Calculated properties

wurtzite AlN in P63mc, Mo on Al's site, charge +2, spin 1/2, about Cs symmetry, nucleus: N with 1 Mo at 1.91 Å and 3 Al at 1.94 to 1.97 Å, 1.91 Å from the atom with the most spin, mean of 2 alike | r²SCAN on HSE06 geometries (remark: in a test radical the isotropic part was over 25% off the all-electron value) | ¹⁴N isotropic hyperfine coupling constant: 0.68 MHz | ¹⁴N anisotropic hyperfine constant b (A∥ = a + 2b): 2.87 MHz